Calculations on a free-standing (101) film of 6 cation layers cut from anatase (I41/amd) TiO2 (2×1 cell, bare, doped with 1 Zr for Ti per 39 Å² cell, dopants in the second cation layer) with PBEsol on r²SCAN+rVV10 geometries (remark: the same calculation in r2SCAN+rVV10 missed its lab check) yield a segregation energy from the film's middle (negative if favorable) of -0.048 eV per Zr.